DFT results

Within HSE06 + Boltzmann transport with a constant relaxation time, C15 NaAu₂ (r2SCAN structure) (remark: the same calculation in r2SCAN missed its lab check on Hall coefficients for a constant mean free path) is found to have an ordinary low-field Hall coefficient R_H at 295 K (negative for electrons) of -1.21 ×10⁻¹⁰ m³/C. Zr₃AlN (zirconium aluminum nitride) (space group Cmcm) (r2SCAN structure, axes a < c < b) was studied in r²SCAN+SOC + Boltzmann transport with a constant relaxation time (remark: the same calculation in r2SCAN missed its lab check on Hall coefficients for a constant mean free path; so anisotropic that a polycrystal's value can lie far from the mean), where its ordinary R_H at 295 K (H ∥ a, low-field limit, negative if electron-like) equals 10.6 ×10⁻¹⁰ m³/C, its ordinary low-field Hall coefficient R_H for B ∥ b at 295 K (negative for electrons) equals 0.786 ×10⁻¹⁰ m³/C, its initial slope dρ_H/dB of the ordinary Hall resistivity at 295 K for B ∥ c (negative if electron-like) equals -2.94 ×10⁻¹⁰ m³/C and its ordinary ⟨R_H⟩ (295 K, B → 0, orientation average) equals 2.81 ×10⁻¹⁰ m³/C. Within HSE06 + Boltzmann transport with a constant relaxation time, intermetallic Li₂AgSn₂ (space group I4₁/amd) (r2SCAN structure) (remark: the same calculation in r2SCAN missed its lab check on Hall coefficients for a constant mean free path) is found to have an ordinary R_H at 295 K (H ∥ a, low-field limit, negative if electron-like) of 4.77 ×10⁻¹⁰ m³/C, an initial slope dρ_H/dB of the ordinary Hall resistivity at 295 K for B ∥ c (negative if electron-like) of 3.22 ×10⁻¹⁰ m³/C and an ordinary ⟨R_H⟩ (295 K, B → 0, orientation average) of 4.25 ×10⁻¹⁰ m³/C. Within r²SCAN+SOC + Boltzmann transport with a constant relaxation time, intermetallic SrHg₂ (space group Imma) (r2SCAN structure, axes a < b < c) (remark: the same calculation in r2SCAN missed its lab check on Hall coefficients for a constant mean free path; a component's sign depends on the scattering that is assumed) is found to have an ordinary R_H at 295 K (H ∥ a, low-field limit, negative if electron-like) of 2.92 ×10⁻¹⁰ m³/C, an ordinary low-field Hall coefficient R_H for B ∥ b at 295 K (negative for electrons) of 21.3 ×10⁻¹⁰ m³/C, an initial slope dρ_H/dB of the ordinary Hall resistivity at 295 K for B ∥ c (negative if electron-like) of 1.62 ×10⁻¹⁰ m³/C and an ordinary ⟨R_H⟩ (295 K, B → 0, orientation average) of 8.62 ×10⁻¹⁰ m³/C. Sc₂Ru₁₂P₇ (scandium ruthenium phosphide) (space group P6̄) (r2SCAN structure) was studied in LAK + Boltzmann transport with a constant mean free path (remark: the same calculation in r2SCAN missed its lab check; so anisotropic that a polycrystal's value can lie far from the mean), where its ordinary R_H at 295 K (H ∥ a, low-field limit, negative if electron-like) equals 4.86 ×10⁻¹⁰ m³/C, its initial slope dρ_H/dB of the ordinary Hall resistivity at 295 K for B ∥ c (negative if electron-like) equals 10.1 ×10⁻¹⁰ m³/C and its ordinary ⟨R_H⟩ (295 K, B → 0, orientation average) equals 6.60 ×10⁻¹⁰ m³/C. intermetallic LaPd (space group Cmcm) (r2SCAN structure, axes a < c < b) was studied in r²SCAN + Boltzmann transport with a constant mean free path (remark: this method missed its lab check), where its ordinary R_H at 295 K (H ∥ a, low-field limit, negative if electron-like) equals -2.00 ×10⁻¹⁰ m³/C, its ordinary low-field Hall coefficient R_H for B ∥ b at 295 K (negative for electrons) equals 0.332 ×10⁻¹⁰ m³/C, its initial slope dρ_H/dB of the ordinary Hall resistivity at 295 K for B ∥ c (negative if electron-like) equals -0.247 ×10⁻¹⁰ m³/C and its ordinary ⟨R_H⟩ (295 K, B → 0, orientation average) equals -0.639 ×10⁻¹⁰ m³/C. Within HSE06 + Boltzmann transport with a constant mean free path, intermetallic SrGaSn (space group P6₃/mmc) (r2SCAN structure) (remark: the same calculation in r2SCAN missed its lab check; so anisotropic that a polycrystal's value can lie far from the mean) is found to have an ordinary R_H at 295 K (H ∥ a, low-field limit, negative if electron-like) of -28.5 ×10⁻¹⁰ m³/C, an initial slope dρ_H/dB of the ordinary Hall resistivity at 295 K for B ∥ c (negative if electron-like) of -8.05 ×10⁻¹⁰ m³/C and an ordinary ⟨R_H⟩ (295 K, B → 0, orientation average) of -21.7 ×10⁻¹⁰ m³/C. Within HSE06 + Boltzmann transport with a constant mean free path, Lu₆MoSb₂ (lutetium molybdenum antimonide) (space group P6̄2m) (r2SCAN structure) (remark: the same calculation in r2SCAN missed its lab check; without dispersion, so weakly bound layers or chains may lie too far apart; a component's sign depends on the scattering that is assumed; so anisotropic that a polycrystal's value can lie far from the mean) is found to have an ordinary R_H at 295 K (H ∥ a, low-field limit, negative if electron-like) of -94.3 ×10⁻¹⁰ m³/C, an initial slope dρ_H/dB of the ordinary Hall resistivity at 295 K for B ∥ c (negative if electron-like) of 45.9 ×10⁻¹⁰ m³/C and an ordinary ⟨R_H⟩ (295 K, B → 0, orientation average) of -47.6 ×10⁻¹⁰ m³/C. Within HSE06 + Boltzmann transport with a constant relaxation time, intermetallic Zr₂Ga₃ (space group Fdd2) (r2SCAN structure, axes c < a < b) (remark: the same calculation in r2SCAN missed its lab check on Hall coefficients for a constant mean free path) is found to have an ordinary R_H at 295 K (H ∥ a, low-field limit, negative if electron-like) of 1.54 ×10⁻¹⁰ m³/C, an ordinary low-field Hall coefficient R_H for B ∥ b at 295 K (negative for electrons) of 0.360 ×10⁻¹⁰ m³/C, an initial slope dρ_H/dB of the ordinary Hall resistivity at 295 K for B ∥ c (negative if electron-like) of 5.92 ×10⁻¹⁰ m³/C and an ordinary ⟨R_H⟩ (295 K, B → 0, orientation average) of 2.61 ×10⁻¹⁰ m³/C. LaRhSi3 (space group I4mm) (r2SCAN structure) was studied in LAK + Boltzmann transport with a constant relaxation time (remark: the same calculation in r2SCAN missed its lab check on Hall coefficients for a constant mean free path), where its ordinary R_H at 295 K (H ∥ a, low-field limit, negative if electron-like) equals 1.25 ×10⁻¹⁰ m³/C, its initial slope dρ_H/dB of the ordinary Hall resistivity at 295 K for B ∥ c (negative if electron-like) equals 4.20 ×10⁻¹⁰ m³/C and its ordinary ⟨R_H⟩ (295 K, B → 0, orientation average) equals 2.23 ×10⁻¹⁰ m³/C. Sc₃RuC₄ (scandium ruthenium carbide) (space group C2/m) (r2SCAN structure, axes b < c < a) was studied in PBEsol + Boltzmann transport with a constant relaxation time (remark: the same calculation in r2SCAN missed its lab check on Hall coefficients for a constant mean free path; the mean Hall coefficient's sign depends on the scattering that is assumed; so anisotropic that a polycrystal's value can lie far from the mean), where its ordinary ⟨R_H⟩ (295 K, B → 0, orientation average) equals 3.21 ×10⁻¹⁰ m³/C. YAuSn (space group P63mc) (r2SCAN structure) was studied in HSE06 + Boltzmann transport with a constant relaxation time (remark: the same calculation in r2SCAN missed its lab check on Hall coefficients for a constant mean free path; the mean Hall coefficient's sign depends on the scattering that is assumed), where its ordinary R_H at 295 K (H ∥ a, low-field limit, negative if electron-like) equals 131 ×10⁻¹⁰ m³/C, its initial slope dρ_H/dB of the ordinary Hall resistivity at 295 K for B ∥ c (negative if electron-like) equals 193 ×10⁻¹⁰ m³/C and its ordinary ⟨R_H⟩ (295 K, B → 0, orientation average) equals 151 ×10⁻¹⁰ m³/C. NbSiAs (space group P4/nmm) (r2SCAN structure) was studied in LAK + Boltzmann transport with a constant relaxation time (remark: the same calculation in r2SCAN missed its lab check on Hall coefficients for a constant mean free path; the mean Hall coefficient's sign depends on the scattering that is assumed), where its ordinary R_H at 295 K (H ∥ a, low-field limit, negative if electron-like) equals -12.2 ×10⁻¹⁰ m³/C, its initial slope dρ_H/dB of the ordinary Hall resistivity at 295 K for B ∥ c (negative if electron-like) equals -13.0 ×10⁻¹⁰ m³/C and its ordinary ⟨R_H⟩ (295 K, B → 0, orientation average) equals -12.5 ×10⁻¹⁰ m³/C. Within r²SCAN+SOC + Boltzmann transport with a constant mean free path, Ag₃O (silver oxide) (space group P3̄1m) (r2SCAN structure) (remark: the same calculation in r2SCAN missed its lab check; it has a gap, or nearly one, in some functional, so may be no metal; a component's sign depends on the scattering that is assumed) is found to have an ordinary R_H at 295 K (H ∥ a, low-field limit, negative if electron-like) of -16.5 ×10⁻¹⁰ m³/C, an initial slope dρ_H/dB of the ordinary Hall resistivity at 295 K for B ∥ c (negative if electron-like) of 30.0 ×10⁻¹⁰ m³/C and an ordinary ⟨R_H⟩ (295 K, B → 0, orientation average) of -1.01 ×10⁻¹⁰ m³/C. Within r²SCAN + Boltzmann transport with a constant mean free path, Lu₃Ru₂Ge₃ (lutetium ruthenium germanide) (space group Cmcm) (r2SCAN structure, axes a < b < c) (remark: this method missed its lab check; so anisotropic that a polycrystal's value can lie far from the mean) is found to have an ordinary R_H at 295 K (H ∥ a, low-field limit, negative if electron-like) of 4.39 ×10⁻¹⁰ m³/C, an ordinary low-field Hall coefficient R_H for B ∥ b at 295 K (negative for electrons) of 7.48 ×10⁻¹⁰ m³/C, an initial slope dρ_H/dB of the ordinary Hall resistivity at 295 K for B ∥ c (negative if electron-like) of 8.38 ×10⁻¹⁰ m³/C and an ordinary ⟨R_H⟩ (295 K, B → 0, orientation average) of 6.75 ×10⁻¹⁰ m³/C. Within HSE06 + Boltzmann transport with a constant relaxation time, L21 ScPd₂Ga (r2SCAN structure) (remark: the same calculation in r2SCAN missed its lab check on Hall coefficients for a constant mean free path; the lattice has imaginary phonons at 295 K in one or more functionals) is found to have an ordinary low-field Hall coefficient R_H at 295 K (negative for electrons) of 0.363 ×10⁻¹⁰ m³/C. beta-brass (CuZn) (r2SCAN structure) was studied in PBEsol + Boltzmann transport with a constant relaxation time (remark: the same calculation in r2SCAN missed its lab check on Hall coefficients for a constant mean free path), where its ordinary low-field Hall coefficient R_H at 295 K (negative for electrons) equals 0.112 ×10⁻¹⁰ m³/C. Within PBEsol + Boltzmann transport with a constant mean free path, beta-IrSn₄ (r2SCAN structure) (remark: the same calculation in r2SCAN missed its lab check) is found to have an ordinary R_H at 295 K (H ∥ a, low-field limit, negative if electron-like) of 4.08 ×10⁻¹⁰ m³/C, an initial slope dρ_H/dB of the ordinary Hall resistivity at 295 K for B ∥ c (negative if electron-like) of 3.08 ×10⁻¹⁰ m³/C and an ordinary ⟨R_H⟩ (295 K, B → 0, orientation average) of 3.74 ×10⁻¹⁰ m³/C. intermetallic LaZn₅ (space group P6/mmm) (r2SCAN structure) was studied in r²SCAN+SOC + Boltzmann transport with a constant mean free path (remark: the same calculation in r2SCAN missed its lab check), where its ordinary R_H at 295 K (H ∥ a, low-field limit, negative if electron-like) equals 1.52 ×10⁻¹⁰ m³/C, its initial slope dρ_H/dB of the ordinary Hall resistivity at 295 K for B ∥ c (negative if electron-like) equals 6.18 ×10⁻¹⁰ m³/C and its ordinary ⟨R_H⟩ (295 K, B → 0, orientation average) equals 3.07 ×10⁻¹⁰ m³/C. Within LAK + Boltzmann transport with a constant mean free path, Heusler Ni₂HfAl (space group Fm3̄m) (r2SCAN structure) (remark: the same calculation in r2SCAN missed its lab check; the mean Hall coefficient's sign depends on the scattering that is assumed) is found to have an ordinary low-field Hall coefficient R_H at 295 K (negative for electrons) of 0.076 ×10⁻¹⁰ m³/C. Within PBEsol + Boltzmann transport with a constant mean free path, YAlSi (yttrium aluminum silicide) (space group Cmcm) (r2SCAN structure, axes a < c < b) (remark: the same calculation in r2SCAN missed its lab check; the mean Hall coefficient's sign depends on the scattering that is assumed; so anisotropic that a polycrystal's value can lie far from the mean) is found to have an ordinary R_H at 295 K (H ∥ a, low-field limit, negative if electron-like) of -1.26 ×10⁻¹⁰ m³/C, an ordinary low-field Hall coefficient R_H for B ∥ b at 295 K (negative for electrons) of 0.083 ×10⁻¹⁰ m³/C, an initial slope dρ_H/dB of the ordinary Hall resistivity at 295 K for B ∥ c (negative if electron-like) of 5.75 ×10⁻¹⁰ m³/C and an ordinary ⟨R_H⟩ (295 K, B → 0, orientation average) of 1.52 ×10⁻¹⁰ m³/C. intermetallic Li₄Ba₃Bi₄ (space group Immm) (r2SCAN structure, axes a < b < c) was studied in HSE06 + Boltzmann transport with a constant mean free path (remark: the same calculation in r2SCAN missed its lab check; without dispersion, so weakly bound layers or chains may lie too far apart; its Fermi surface is small, so slight doping could change this greatly; so anisotropic that a polycrystal's value can lie far from the mean; numerically unsure, as it hardly conducts in one direction), where its ordinary R_H at 295 K (H ∥ a, low-field limit, negative if electron-like) equals 96.7 ×10⁻¹⁰ m³/C, its ordinary low-field Hall coefficient R_H for B ∥ b at 295 K (negative for electrons) equals 300 ×10⁻¹⁰ m³/C, its initial slope dρ_H/dB of the ordinary Hall resistivity at 295 K for B ∥ c (negative if electron-like) equals -5.52 ×10⁻¹⁰ m³/C and its ordinary ⟨R_H⟩ (295 K, B → 0, orientation average) equals 130 ×10⁻¹⁰ m³/C. Within r²SCAN+SOC + Boltzmann transport with a constant mean free path, intermetallic ZrRhGa (space group P6̄2m) (r2SCAN structure) (remark: the same calculation in r2SCAN missed its lab check; so anisotropic that a polycrystal's value can lie far from the mean) is found to have an ordinary R_H at 295 K (H ∥ a, low-field limit, negative if electron-like) of -1.90 ×10⁻¹⁰ m³/C, an initial slope dρ_H/dB of the ordinary Hall resistivity at 295 K for B ∥ c (negative if electron-like) of 6.67 ×10⁻¹⁰ m³/C and an ordinary ⟨R_H⟩ (295 K, B → 0, orientation average) of 0.954 ×10⁻¹⁰ m³/C. Within r²SCAN+SOC + Boltzmann transport with a constant relaxation time, intermetallic YAuAl (space group Pnma) (r2SCAN structure, axes b < a < c) (remark: the same calculation in r2SCAN missed its lab check on Hall coefficients for a constant mean free path; a component's sign depends on the scattering that is assumed; so anisotropic that a polycrystal's value can lie far from the mean) is found to have an ordinary R_H at 295 K (H ∥ a, low-field limit, negative if electron-like) of 6.48 ×10⁻¹⁰ m³/C, an ordinary low-field Hall coefficient R_H for B ∥ b at 295 K (negative for electrons) of 2.64 ×10⁻¹⁰ m³/C, an initial slope dρ_H/dB of the ordinary Hall resistivity at 295 K for B ∥ c (negative if electron-like) of 2.98 ×10⁻¹⁰ m³/C and an ordinary ⟨R_H⟩ (295 K, B → 0, orientation average) of 4.03 ×10⁻¹⁰ m³/C.